DFT results

a free-standing (-111) film of 6 cation layers cut from monoclinic (P21/c) ZrO2, bare, doped with 1 Ca for Zr and 1 O vacancy per 44 Å² cell, dopants in the outermost cation layer by PBEsol on r2SCAN+rVV10 geometries (remark: not checked against measurements) -> solution energy (taking up rock-salt CaO and giving off monoclinic ZrO2) -0.585 eV per Ca, change on doping in the vacuum-level step (face near the dopants minus far face) -0.81 eV